| crystal | space group | theory | result | experiment |
|---|---|---|---|---|
| MnGaF5 | C2/c | r2SCAN+U | computed smallest valence-to-conduction band separation at the same k-point 3.78 eV | - |
| AgAlI4 | I-4 | DFT (PBE) | computed smallest valence-to-conduction band separation at the same k-point 3.08 eV | - |
| gamma-Ag3SI | - | HSE06 hybrid DFT | computed smallest valence-to-conduction band separation at the same k-point 1.90 eV | Ag3SI (α, Im-3m): optical gap = 1.47 eV (298 K, quenched, photoacoustic spectroscopy) |
| CaCO3 | P-62c | HSE06 hybrid DFT | computed smallest valence-to-conduction band separation at the same k-point 6.69 eV; theoretical density 2.63 g cm⁻³; E_hull (compound itself excluded from the hull) 35 meV per atom | CaCO3 (calcite, R-3c): density = 2.71 g/cm³ (at STP) |
| KBPO4F | Cc | HSE06 hybrid DFT | computed smallest valence-to-conduction band separation at the same k-point 8.70 eV | - |
| LiPaO3 | R3c | HSE06 hybrid DFT | computed smallest valence-to-conduction band separation at the same k-point 5.27 eV | - |
| orthorhombic perovskite BaHfS3 | - | HSE06 hybrid DFT | computed smallest valence-to-conduction band separation at the same k-point 2.04 eV | - |
| SrI2 | Pnma | HSE06 hybrid DFT | computed smallest valence-to-conduction band separation at the same k-point 4.67 eV | - |